Computed values

HSE06 gives Fr₅HBr₄ in I4/mmm a calculated bandgap of 3.35 eV.